DFT results

Formula, Space group, Theory, Volume [Å³/atom]
TaMo3Au2, Amm2, PET-OMAD-S (machine-learned potential), 16.1